Calculated properties

SiO$_{2}$ in the amorphous state, reaction Si-O + H2 → Si-H + H-O of one molecule with one Si-O bond, one bond selected for low E$_{product}$, r = 1.64 Å, θ(Si–O–Si) = 157°, nearest neighbors of attacked Si: 4 O, of leaving O: 2 Si by transition-state theory on r²SCAN+rVV10 (remark: not checked against measurements; a learned potential made the glass; may be several orders of magnitude too high; no tunnelling or back reaction) → log10 of the rate constant in s⁻¹ from the pre-reaction complex at 25 °C -25.6, log10(r/s⁻¹) for the per-bond rate r at 25 °C and an equilibrium gas pressure of 1 bar -34.2
exchange reaction H$_{2}$O$_{2}$ + [VO$_{2}$(OH)$_{2}$]⁻ ⇌ H$_{2}$O + [VO(O$_{2}$)(OH)$_{2}$]⁻ in aq. solution, ligand, in any protonation state: peroxide by r²SCAN-D4/SMD//B3LYP-D4 with no outer waters (remark: not checked against measurements, and ωB97M-V/SMD's mean absolute error on binding constants is 8.1 log units) → logarithm of the equilibrium constant (log_10 K) at 25 °C 6.9
5-atom Pt cluster on the hydroxylated α-Al$_{2}$O$_{3}$(0001) surface (bridging OH density 15.3 nm⁻²), most favorable adsorption geometry found, cluster unreacted with the surface by rev-vdW-DF2 (remark: the same calculation in r2SCAN+rVV10 missed its lab check; the program warned about an electronic state) → E$_{b}$ = (E$_{slab}$ + n E$_{atom}$ − E$_{cluster}$/slab)/n 3.71 eV
C–H bond scission in C5H6* to give C5H5* and H* on Ir(111) by rev-vdW-DF2 (remark: not checked against measurements) → Δ$_{r}$E for separately adsorbed species -0.36 eV
anatase TiO2 with 2 La for Ti and 2 interstitial Li in 8 formula units, lowest arrangement found, stress-free, space group P-1, the ideal anatase cell's axes a ≤ b by r²SCAN+rVV10 (remark: this method missed its lab check; the anatase cell is partly reconstructed) → soft-mode wavenumber along a 105 cm^-1, soft TO mode frequency for E ∥ b 174 cm^-1, frequency of the soft mode polarized along c 138 cm^-1, a-axis soft-mode contribution normalized to the a-axis ionic dielectric constant 0.16, relative weight of the soft mode in the phonon part of the permittivity (E ∥ b) 0.16, fraction of the c-axis ionic permittivity due to the soft mode 0.11
NO adsorbed on bare W(110), coverage 0.88 per nm², intact by r²SCAN+rVV10 (remark: at best metastable, as a reacted form is lower in r2SCAN+rVV10) → adsorbate net charge from Bader analysis -1.48 e, adsorbate-induced work-function shift, Δφ 0.15 eV, absolute value of the Hirshfeld magnetic moment on the adsorbate 0.00 μ_B
Ag replacing Si at the (011) twin boundary of C54-type TiSi$_{2}$, solute density 0.88 per nm², axis labels chosen so that a < b < c by r²SCAN + Landauer transport (remark: this method missed its lab check on pure metals' clean boundaries; may not be converged) → change in specific resistance relative to the clean grain boundary 0.321 fΩ m², resistance-area product 1.15 fΩ m², average probability of electron reflection 41.3 %, ballistic Landauer conductance per unit area 0.3595 ×10¹⁵ S/m²
Be-substituted ZnO in the rocksalt structure (Be cation-site fraction 25%), fully relaxed, single Zn$_{36}$Be$_{12}$O$_{48}$ SQS by HSE06 on r²SCAN+rVV10 geometries (remark: this method missed its lab check) → theoretical energy band gap (counting any defect levels) 3.24 eV
RuCp2 adsorbed on Ru(0001) precovered with 10.1 H per nm², supercell area of 1.59 nm² by r²SCAN+rVV10//rev-vdW-DF2 (remark: the same calculation in rev-vdW-DF2 missed its lab check on clean surfaces; the search may have missed a lower arrangement of the layer) → chemisorption or physisorption energy (negative if bound) -1.19 eV, ΔΔE_ads vs. clean surface (positive = weaker binding) 0.27 eV
reaction Ta(N(CH3)2)(NH3)* → Ta(HN(CH3)2)(NH2)* on N-terminated ε-TaN(10-11) by rev-vdW-DF2 → r(N···H) of the scissile bond in the transition structure 1.26 Å, nitrogen-hydrogen distance in the activated complex (bond being formed) 1.41 Å, magnitude of the imaginary frequency at the transition state in the rigid-slab approximation 1126 cm^-1, q$_{Bader}$(ads) at the TS 0.87 e, zero-point energy correction to the forward activation energy -0.12 eV
D022 Al3Ti(112) roughened by 0.5 monolayer of its own atoms on random lattice sites, mean of 2 samples, 110 Å² surface cell by r2SCAN (remark: not checked against measurements) → fraction of reflected electrons with conserved in-plane wavevector 0.34, fraction of electron reflection that is interband 0.37
Si(110) with adsorbed H covering the rest of the surface, band of the scissor of SiH2 bonded to Ge and Si (one mode per cell) at the reacting site after the step Si2H6(g) → Si2H5* + H* (at two bonded surface atoms (bare Ge and bare Ge)), 1.3 nm² surface cell by rev-vdW-DF2 (remark: not checked against measurements; the product may have lower forms) → integrated IR absorption intensity per cell, polarised along the surface normal 7.0 km/mol
interstitial H in amorphous In-Zn oxide (In:Zn = 2:1), charge +1, as a hydroxyl whose O is bonded to In at 2.25 Å, In at 2.29 Å, In at 2.30 Å, with the next O 1.97 Å from H by r2SCAN (remark: a learned potential made the glass; this method's wavenumbers just missed their lab check) → harmonic O–H bond-stretching wavenumber 3400 cm^-1, r(O–H) 0.983 Å, net Bader charge of H 0.58 e
AlH(CH$_{3}$)Br adsorbed on Al-terminated γ-TiAl(110) by rev-vdW-DF2 (remark: some starts fell apart, so it may be short-lived) → shortest bond from adsorbate Al to surface Al 2.66 Å, shortest Al–Ti bond length between adsorbate and surface 2.81 Å, shortest Br–Al bond length between adsorbate and surface 2.54 Å, shortest H–Al bond length between adsorbate and surface 1.74 Å, Al–Br bond distance in the adsorbate 2.56 Å, Al–C bond distance in the adsorbate 1.98 Å
the aqueous equilibrium [SnCl3(OH)(H2O)2] + Cl⁻ + H⁺ ⇌ [SnCl4(H2O)2] + H2O by ωB97M-V/C-PCM//B3LYP-D4 with no outer waters and a literature proton hydration energy (remark: not checked against measurements, and ωB97M-V/SMD's mean absolute error on binding constants is 8.1 log units) → logarithm of the equilibrium constant (log_10 K) at 25 °C 0.9
slab model of the tetragonal HfO$_{2}$ (101) surface (P42/nmc, free-standing, 6 cation layers), indexed on a 3.6 × 3.6 × 5.2 Å cell, bare, doped with 1 Y for Hf and 1 interstitial H per 45 Å² cell, dopants in the second cation layer by PBEsol on r²SCAN+rVV10 geometries (remark: not checked against measurements; the doped film is only metastable) → solution energy (taking up bixbyite Y2O3 and H2O and giving off monoclinic HfO2) -0.318 eV per Y, change in the vacuum level difference across the slab relative to the undoped slab (surface closer to the dopants minus surface farther away) 0.47 eV
β-Si$_{3}$N$_{4}$ (0001) with surface densities of 6.0 nm⁻² for NH$_{2}$ and 6.0 nm⁻² for NH, surface N atom (bonded to H and Si, and to Si of the adsorbate; donating an H bond to N; level with the adsorbate-free surface's top heavy atom) beside the adsorbed product of the step N-SiCl3* + NH3 → N-SiCl2(NH2)* + HCl (earlier: SiCl4 binds at N-H and loses Cl as HCl), at a coverage of 0.67/nm² by r²SCAN on r²SCAN+rVV10 geometries (remark: the product may have lower forms) → Q$_{Bader}$ of N (ground state) -2.03 e, atoms-in-molecules (AIM) charge on N with the core vacancy present and its charge counted -1.63 e
gaseous AsPhCl2, name: dichloro(phenyl)arsine by binary-encounter-Bethe (BEB) theory on Hartree-Fock orbitals with an ωB97M-V threshold (remark: not checked against measurements) → total cross section for ionization by electron impact at 70 eV 21.5 Å², total cross section for ionization by electron impact at 100 eV 20.7 Å², total cross section for ionization by electron impact at 200 eV 16.2 Å², total cross section for ionization by electron impact at 500 eV 9.35 Å², total cross section for ionization by electron impact at 1000 eV 5.64 Å²
amorphous In-Zn oxide (In:Zn = 1:3), O atom (bonded to 1 In and 3 Zn; 2.95 Å from the defect) at an O vacancy holding one H (charge -1; as H on metal; the missing O was bonded to 4 Zn; nearest metals Zn at 1.3 Å, Zn at 1.7 Å, Zn at 1.7 Å, Zn at 2.8 Å and In at 3.3 Å) by r2SCAN (remark: such values missed their lab check; a learned potential made the glass; it may ionize in a larger cell; metals trap two of the electrons, and in HSE06 such forms are almost never as stable as charge +1; includes a lasting rearrangement of the glass) → electric quadrupole coupling constant C_Q of the O-17 nucleus -1.40 MHz, quadrupolar asymmetry parameter η$_{Q}$ 0.88
Co_4 cluster on a 1T-PtSe$_{2}$ monolayer, most favorable adsorption geometry found, cluster unreacted with the surface by r²SCAN+rVV10 (remark: this method missed its lab check; rests on an intact structure that is metastable against reacting with the surface; the heaped form may be barely stable, or a saddle) → per-atom dissociation energy of the supported cluster into isolated adatoms 0.48 eV, detachment energy of one atom to an isolated adatom 0.79 eV, E$_{b}$ = (E$_{slab}$ + n E$_{atom}$ − E$_{cluster}$/slab)/n 2.84 eV, E_2 + E_2 − E$_{N}$ (adsorbed clusters, N the total number of atoms) 1.56 eV
Pca2₁ HfO$_{2}$ with 6.25% Y on cation sites, compensated by vacancies on 1.56% of O sites, coherently strained (001) film, -3% biaxial, disorder represented by one Hf$_{30}$Y$_{2}$O$_{63}$ quasirandom cell, single ferroelectric domain, 1-axis long, 3-axis parallel to the fluorite-referenced polarization by LDA (remark: not checked against measurements; functionals disagree widely) → effective thin-film piezoelectric coefficient d$_{33}$,f (substrate-clamped, along the surface normal) -1.58 pm/V
gas-phase reaction BH2(SiMe3) → BH2 + SiMe3 by CCSD(T)//PBE0-D3(BJ) (remark: not checked against measurements) → bond dissociation enthalpy (BDE) at 298 K 360.5 kJ mol⁻¹
dissociation of adsorbed COOH into adsorbed CO$_{2}$ and H on Mo/Si-terminated tetragonal MoSi$_{2}$(110) by RPBE//rev-vdW-DF2 (remark: not checked against measurements) → Δ$_{r}$E for separately adsorbed species -0.01 eV
monoclinic InGaZnO$_{4}$ (IGZO) (space group P2/m, No. 10), Al-H pair (Al$_\text{Ga}$–H$_\text{i}$), Ga and Zn ordered in rows, charge +1, C1 but nearly Cs symmetry, local vibrational mode: the highest of 4, mainly a stretch of O-H by PBEsol at r²SCAN's lattice → ω$_{harm}$ 3466 cm^-1